* a-InGaZnO₄ at a low density of 5.24 g/cm³, O atom (bonded to 1 In, 1 Ga and 1 Zn; 3.47 Å from the defect) at an O vacancy (charge +2; the missing O was bonded to 2 In and 2 Zn; nearest metals In at 2.0 Å, Zn at 2.2 Å, Zn at 2.3 Å, Ga at 3.4 Å and Ga at 3.8 Å): r²SCAN (remark: such values missed their lab check; a learned potential made the glass; includes a lasting rearrangement of the glass) NQCC C_Q for ¹⁷O 4.24 MHz, EFG asymmetry parameter η 0.47